Computed values

Q: What does r²SCAN give for GaNiY₂Ge₅ in Amm2, orthorhombic?
A: The resistivity times mean free path along worst axis is 74.0 ×10⁻¹⁶ Ω m².

Q: What does r²SCAN give for Ga₄InZn₃La₂ in P4̄m2, tetragonal?
A: The resistivity times mean free path along worst axis is 39.5 ×10⁻¹⁶ Ω m².

Task: estimate the r²SCAN result for TiPtZn2 in P21/m.
Answer: resistivity times mean free path along worst axis 25.0 ×10⁻¹⁶ Ω m²

Q: What does r²SCAN give for Cu₂AgO₄ in I4₁/a, tetragonal?
A: The resistivity times mean free path along worst axis is 42.2 ×10⁻¹⁶ Ω m².

Q: What does r²SCAN give for IrCo₂ in Immm, orthorhombic?
A: The resistivity times mean free path along worst axis is 7.81 ×10⁻¹⁶ Ω m² and the spin polarisation of current is 12 %.

Task: estimate the r²SCAN result for Sn₃Pt₄PdBa₂ in P4̄m2, tetragonal.
Answer: resistivity times mean free path along worst axis 35.2 ×10⁻¹⁶ Ω m²

Task: estimate the r²SCAN result for Au₄ZrMg₂Y in P4/mmm, tetragonal.
Answer: resistivity times mean free path along worst axis 11.6 ×10⁻¹⁶ Ω m²

Task: estimate the r²SCAN result for Pd₃NiZrHf₂As₄ in Pm, monoclinic.
Answer: resistivity times mean free path along worst axis 204 ×10⁻¹⁶ Ω m²

Q: What does r²SCAN give for TaNbVMo in Imm2?
A: The resistivity times mean free path along worst axis is 12.0 ×10⁻¹⁶ Ω m² and the spin polarisation of current is 8 %.

Q: What does r²SCAN give for Pt₃RuCe₄ in Pmm2, orthorhombic?
A: The resistivity times mean free path along worst axis is 21.4 ×10⁻¹⁶ Ω m² and the spin polarisation of current is -43 %.

Q: What does r²SCAN give for HfGaS in P4/nmm, tetragonal?
A: The resistivity times mean free path along worst axis is 93.0 ×10⁻¹⁶ Ω m².

Task: estimate the r²SCAN result for Ga₅Ni₄Co in P4/mmm, tetragonal.
Answer: resistivity times mean free path along worst axis 12.5 ×10⁻¹⁶ Ω m² and spin polarisation of current 28 %